ordered In0.25Ga0.75Se0.875S0.125 (Cm), 2D sheet, 2-layer
functional: rVV10
remark: doubtful
ionization potential: 5.58 eV

MgPb3S3Se (Cm), (010) surface, 4.1 Å film
functional: PBEsol
ionization potential: 5.01 eV

(100) InGa3Al2P6 surface (C2), 5.9 Å slab
functional: r²SCAN
ionization potential: 5.78 eV

HfSnSSe3, sheet
functional: HISS
remark: doubtful
ionization potential: 7.02 eV

In5P2As3 (I-4m2), (100) surface, 8.5 Å film
functional: r²SCAN
ionization potential: 5.22 eV

SrCuCo2F8 (Cmmm), (100) surface, 10.2 Å film
functional: r2SCAN+rVV10
ionization potential: 5.83 eV

MgLu2TiO6 (R-3), (11-20) surface, 10.9 Å film
functional: r²SCAN
ionization potential: 6.33 eV

(11-20) CdInSbSe surface (R3m), 6.7 Å slab
functional: HSEsol
ionization potential: 5.49 eV

(001) ThPo2Br2 surface (C2/m), 13.5 Å slab
functional: HSE06
remark: doubtful: this k-mesh is coarse for a metal
ionization potential: 5.03 eV

In2GaP2As (I-4m2), (100) surface, 4.1 Å film
functional: HSE06
ionization potential: 5.49 eV

BiSbSeTe2 (R-3m), 2D sheet, 2-layer
functional: PBEsol+D3
ionization potential: 5.12 eV

In2TeSe (P63mc), sheet, 1 layer
functional: rev-vdW-DF2
remark: doubtful
ionization potential: 5.82 eV